DFT results

crystal, space group, case, theory, substitution energy [eV]
trigonal In3NPAs, P3m1, "S at the P position (S_{P}), substitution level 1/4", DFT (PBEsol), -0.8
monoclinic ZrTiPd2Si4, Pm, "Bi at the Si position (Bi_{Si}) (site 1 of 4), substitution level 1/16", DFT (PBEsol), 1.9
Na2Zn2O3, P43212, "N substituting for O (4-fold site), 1 in 12", SevenNet-l3i5 (machine-learned potential), 4.4
Cu2ZnSnS4, I-4, "Cd substituting for Zn, 1 in 4", PET-OMAD-S (machine-learned potential), 0.5